| compound | space group | theory | remark | result |
|---|---|---|---|---|
| La2ZnPdO6 | R-3 | HSE | - | calculated smallest direct gap 3.05 eV; calculated band-gap energy (incl. SOC) 3.05 eV |
| Bi3WO7 | C2 | HSE | - | calculated smallest direct gap 1.60 eV |
| K6Br3Cl2F | C2/m | HSE | - | calculated smallest direct gap 5.68 eV; calculated band-gap energy (incl. SOC) 5.52 eV; calculated direct gap E_g,dir with spin-orbit coupling included 5.52 eV |
| RbCr3S3 | P63/m | r²SCAN | - | calculated smallest direct gap 1.01 eV |
| Rb6H5I | C2/m | HSE | - | calculated smallest direct gap 4.52 eV; calculated band-gap energy (incl. SOC) 4.48 eV; calculated direct gap E_g,dir with spin-orbit coupling included 4.52 eV |
| Ag3Pd3GaO8 | C2/m | HSE | - | calculated smallest direct gap 1.34 eV |
| CsRb2InP2 | Ibam | HSE | - | calculated smallest direct gap 1.30 eV; calculated band-gap energy (incl. SOC) 1.30 eV |
| Cs3PrTm2Se6 | C2/m | HSE | 4f levels left out | calculated smallest direct gap 3.01 eV |
| C2H6Zn | P2_1/c | HSE | - | calculated smallest direct gap 5.64 eV; calculated band-gap energy (incl. SOC) 5.46 eV |
| K3Hg2Cl7 | I4/mmm | HSE | - | calculated smallest direct gap 3.00 eV; calculated band-gap energy (incl. SOC) 1.64 eV; calculated direct gap E_g,dir with spin-orbit coupling included 2.95 eV |
| Na3Ag3As2 | R-3m | r²SCAN | - | calculated smallest direct gap 0.79 eV |
| Na5H7Se4O18 | P-1 | HSE | - | calculated smallest direct gap 5.72 eV; calculated band-gap energy (incl. SOC) 5.72 eV |
| gold(II) sulfate | C2/c | HSE | - | calculated smallest direct gap 2.47 eV; calculated band-gap energy (incl. SOC) 2.36 eV |
| AcOAt | P4/nmm | HSE | - | calculated smallest direct gap 4.06 eV; calculated band-gap energy (incl. SOC) 3.07 eV; calculated direct gap E_g,dir with spin-orbit coupling included 3.07 eV |
| RuOsP4 | P2/m | HSE | - | calculated smallest direct gap 1.81 eV; calculated band-gap energy (incl. SOC) 1.19 eV; calculated direct gap E_g,dir with spin-orbit coupling included 1.77 eV |
| C13H12N4O4 | P2_1 | HSE | - | calculated smallest direct gap 2.95 eV; calculated band-gap energy (incl. SOC) 2.95 eV |
| SbH4PO4F6 | C2/c | r²SCAN+rVV10 | - | calculated smallest direct gap 5.40 eV; calculated band-gap energy (incl. SOC) 5.27 eV |
| K3Bi2MnSe6 | C2/m | HSE | - | calculated smallest direct gap 0.33 eV |
| KIn2PuI6 | R3 | r²SCAN+U | - | calculated smallest direct gap 1.11 eV; calculated band-gap energy (incl. SOC) 1.24 eV |
| BaFe2OS2 | Pmmn | HSE | - | calculated smallest direct gap 2.49 eV |
| Rb4K2Be2O5 | C2/m | r²SCAN | - | calculated smallest direct gap 2.75 eV |
| Tl2PbIn2I6 | C2/m | r²SCAN+rVV10 | - | calculated smallest direct gap 1.90 eV; calculated band-gap energy (incl. SOC) 1.33 eV |
| Ba2CePaSb4 | P2/m | HSE | - | calculated smallest direct gap 0.40 eV |
| Rb2LiBaBr5 | Cmc2_1 | HSE | - | calculated smallest direct gap 5.47 eV; calculated band-gap energy (incl. SOC) 5.31 eV; calculated direct gap E_g,dir with spin-orbit coupling included 5.34 eV |